Computed values

crystal	space group	experiment	theory	remark	formation energy per atom [eV per atom]
Cd2O6ScV	Cmc21, orthorhombic	-	PBE+U	-	-2.37
BNa	P63/mmc, hexagonal	-	r²SCAN+rVV10	-	0.04
F6Li2Mn	P42/mnm, tetragonal	-	DFT (PBEsol)	-	-2.68
ordered Pd2Ge0.5Si0.5	P-6, hexagonal	-	r2SCAN meta-GGA	-	-0.62
Na3LiFe4O8	P1	-	r2SCAN meta-GGA	doubtful: it includes the strain energy of another functional's geometry	-1.82
wurtzite AsB	-	-	PBEsol+D3(BJ)	-	-0.02
LiNbO6W	R3, rhombohedral	-	DFT (PBEsol)	doubtful: it includes the strain energy of another functional's geometry	-2.43
As4CsF13	I-4, tetragonal	-	SevenNet-0 (machine-learned potential)	-	-2.22
Pb6Se7Sn	I4/mmm, tetragonal	-	rev-vdW-DF2	doubtful: it includes the strain energy of another functional's geometry	-0.57
CGeSn2	P3m1, trigonal	-	DFT-LDA	doubtful: it includes the strain energy of another functional's geometry	0.70
PbS	P63mc	PbS (Fm-3m): formation enthalpy = -100.4 kJ/mol, or -0.5203 eV/atom (298 K)	vdW-DF2	-	-0.84
Ge7Si	Amm2	-	SevenNet-l3i5 (machine-learned potential)	-	0.00